According to r2SCAN+rVV10, Ta$_{3}$SeCl$_{7}$ (P3m1, trigonal) has an E$_{exf}$ per unit area of 14.5 meV/Å^2, an E$_{exfol}$/atom of 53 meV/atom, a work function difference ΔΦ between the two faces of the monolayer of 0.71 eV, an out-of-plane distance between a layer's outermost nuclei of 3.51 Å and a strain ε of the layer when freed from the bulk of 0.0 %.